{"formula": "IrBe2", "sg": "I4/mmm", "xc": "phonons alone in PBEsol, at 300 K", "electron mean free path at room temperature [nm]": 12.4}
{"formula": "ZrO2", "sg": "P-43m", "xc": "r²SCAN, of the electrons alone, at long wavelengths", "index of refraction": 2.275, "refractive index anisotropy (Δn)": 0.000, "experiment": "ZrO2 (phase not stated): refractive index 2.05, size of the birefringence 0.07"}
{"formula": "MgAgNaTe2", "sg": "P3m1", "xc": "r²SCAN+rVV10", "formation energy [eV per atom]": -0.79}
{"formula": "Bi2AgK5", "sg": "R-3m", "xc": "r²SCAN+rVV10", "highest hole effective mass in any crystal direction [m₀]": 2.99, "splitting between the top two valence bands at the VBM [eV]": 0.00, "minimum energy separation to the next conduction band for states near the CBM [eV]": 1.86, "minimum energy spacing between the highest and second-highest valence bands near the band edge [eV]": 0.00, "larger of the average electron and hole effective masses [m₀]": 2.29, "contrast between the preferred directions of electrons and holes": 1.5}
{"formula": "Ti2CaSrO6", "sg": "Pmn2_1", "xc": "G₀W₀@r²SCAN (with r²SCAN's spin-orbit coupling added)", "minimum vertical band gap from one-shot GW with spin-orbit coupling [eV]": 4.10, "lowest direct bandgap relative to the fundamental bandgap (one-shot GW with spin-orbit interaction) [eV]": 0.03}
{"formula": "Zn2MgCaSi2", "sg": "P-6m2", "xc": "DFT (r2SCAN)", "total magnetic moment per atom [μB/atom]": 0.00}
{"formula": "PbBaSe2", "sg": "R-3m", "xc": "r²SCAN+rVV10", "theoretical Eg (direct) [eV]": 1.94}
{"formula": "K3TlF4", "sg": "I4/mmm", "xc": "DFT (r2SCAN)", "ρ_calc [g/cm3]": 4.20, "decomposition energy (negative if stable) [meV atom⁻¹]": 15}